Within r2SCAN meta-GGA, cubic ZnO [#216] (+3.6% shear strain between [001] and [110]) is found to have a hole mass (harmonic mean over directions) of 0.560 m_e, an energy relative to the unstrained cell of 3.295 meV/atom and a shear stress of 2.383 GPa. In the lab, unstrained ZnO (wurtzite, P63mc) shows a hole mass of 0.59 m_e.

rhombohedral Co$_{2}$PtCu$_{4}$ [#160] was studied in r2SCAN meta-GGA, where its density of states within about 0.2 eV of the Fermi level equals 0.622 states/eV per atom, its spin polarisation near the Fermi level equals -51.97 % and its largest spin moment on one atom equals 2.034 μB.